Calculated properties

Li2SnGeS4 (space group Cm), -1.5% biaxial strain in the (100) plane, other dimensions held / r2SCAN (remark: doubtful) / hole mass (harmonic mean over directions): 0.653 m_e
C5H10CdN4O4S2 (space group No. 19), at 2 GPa / HSE06+D3(BJ) (remark: doubtful) / hole mass (harmonic mean over directions): 5.744 m_e
LT-TiPtGe, +2.4% biaxial strain in the (110) plane / PBEsol / hole mass (harmonic mean over directions): 0.611 m_e / energy relative to the unstrained cell: 15.53 meV/atom / mean in-plane stress, positive in tension: 6.038 GPa
Sr3WO6 (space group Fm-3m), at 3 GPa / PBEsol (remark: doubtful) / hole mass (harmonic mean over directions): 1.666 m_e